Computed values

According to r2SCAN+U, TlCoPuCl6 [Cc] has a Co spin moment magnitude (with SOC) of 2.68 μB and a Pu spin moment magnitude (with SOC) of 4.56 μB.
According to r2SCAN meta-GGA, Mn2IrPt9 [P4/mmm] has a Mn spin moment magnitude (with SOC) of 4.10 μB and an Ir spin moment magnitude (with SOC) of 0.56 μB.
At the r2SCAN+rVV10 level, KLiPuCl5 [C2/c] shows a Pu spin moment magnitude (with SOC) of 4.55 μB and a total spin magnetic moment with spin-orbit coupling of 4.86 μB per formula unit.
At the r2SCAN+rVV10 level, Ca2NiIr [R3m] shows a Ni spin moment magnitude (with SOC) of 0.22 μB.
At the r2SCAN meta-GGA level, SrWMnP2 [I-4m2] shows a Mn spin moment magnitude (with SOC) of 3.12 μB and a total spin magnetic moment with spin-orbit coupling of 2.93 μB per formula unit.
At the r2SCAN meta-GGA level, La2CoCuAu [Cmcm] shows a Co spin moment magnitude (with SOC) of 1.48 μB and a total spin magnetic moment with spin-orbit coupling of 1.05 μB per formula unit.
According to r2SCAN+U, TlMgNpCl6 [P-31c] has a Np spin moment magnitude (with SOC) of 3.58 μB and a total spin magnetic moment with spin-orbit coupling of 3.88 μB per formula unit.
According to r2SCAN+U, Pb3FeF9·H2O [P-1] has a Fe spin moment magnitude (with SOC) of 4.04 μB.
At the r2SCAN meta-GGA level, K3NaPu2O9 [P-3m1] shows a Pu spin moment magnitude (with SOC) of 1.10 μB.
At the r2SCAN meta-GGA level, EuPtSbO6 [P-31c] shows a Eu spin moment magnitude (with SOC) of 6.03 μB and a total spin magnetic moment with spin-orbit coupling of 6.00 μB per formula unit.
According to r2SCAN+rVV10, Rb2KNpCl6 [P21/c] has a Np spin moment magnitude (with SOC) of 3.55 μB and a total spin magnetic moment with spin-orbit coupling of 3.88 μB per formula unit.
At the r2SCAN+U level, Fe3B7O13I [F-43c] shows a Fe spin moment magnitude (with SOC) of 3.45 μB.
According to r2SCAN meta-GGA, KRuIO6 [P312] has a Ru spin moment magnitude (with SOC) of 1.15 μB and a total spin magnetic moment with spin-orbit coupling of 2.00 μB per formula unit.
According to r2SCAN+rVV10, Cs2Li2US4 [C2/m] has a U spin moment magnitude (with SOC) of 1.77 μB and a total spin magnetic moment with spin-orbit coupling of 1.87 μB per formula unit.
At the r2SCAN+rVV10 level, La3SbAs [Pnma] shows a La spin moment magnitude (with SOC) of 0.12 μB.
At the r2SCAN meta-GGA level, Cu5Zn4Te3O18 [C2/c] shows a Cu spin moment magnitude (with SOC) of 0.67 μB.